Ba₃CrPu₂O₉ (P-3m1) | r²SCAN shifted to the HSE06 gap | refractive index in the long-wavelength limit 2.31 | high-frequency dielectric constant 5.33 | index of refraction at 589 nm 2.44 | birefringence Δn at long wavelengths 0.108 | birefringence value (Δn) at λ = 589 nm 0.612 | photon energy hν at the 1 per micron onset of direct absorption 1.83 eV
Ti₂Ta₂Nb₅ (P-1) | r2SCAN meta-GGA | unscreened intraband plasma energy 4.77 eV | minimum principal-axis bare plasma energy ħω_p,min 4.50 eV | lowest plasmon energy 10.22 eV | Q_LSP (−ε′/ε″) at 633 nm 0.39 | solar energy absorption of an opaque layer 31 % | light transmittance τv of a 10 nm layer 29 %
PaCu₄Al₂ (I4/mmm) | r2SCAN meta-GGA | density of states at the Fermi energy including spin-orbit interaction 0.63 per eV per atom
GdErCl₆ (C2) | r²SCAN+rVV10 shifted to the HSE06 gap | RI (λ = 589 nm, ⊥ ab plane) 1.70 | refractive index at 589 nm for light polarized along a 1.73 | refractive index nb at 589 nm 1.74
CaRu2PN (Cmcm) | r2SCAN meta-GGA | reflectance at a wavelength of 450 nm 53 % | reflectance at a wavelength of 550 nm 52 % | reflectance at a wavelength of 633 nm 52 % | reflectance at a wavelength of 650 nm 52 %
YAgS₂ (R-3m) | r²SCAN + spin-orbit coupling | energy separation of the spin-split valence bands 0.00 meV | valence-band spin-splitting constant 0.00 eV Å | spin splitting of the conduction band 0.00 meV | spin-splitting parameter α of the conduction band 0.00 eV Å
Tl₄MgCl₆ (R-3c) | r²SCAN+rVV10 | occupation n_6s per Tl atom 1.9 | occupied Tl 6s band center relative to the valence band maximum -3.17 eV | occupation n_6p per Tl atom 0.7 | occupation n_3p per Cl atom 5.5 | occupied Cl 3p band center relative to the valence band maximum -1.99 eV
MoPd2Pt3 (Cmmm) | r2SCAN meta-GGA (remark: metallic, and in good metals electrons carry most of the heat) | bulk-to-shear modulus ratio 2.61 | speed of longitudinal sound waves 4.79 km s⁻¹ | shear sound velocity 2.41 km s⁻¹ | Debye velocity 2.70 km s⁻¹ | ΘD 326 K | minimum lattice thermal conductivity κ_min 0.88 W/mK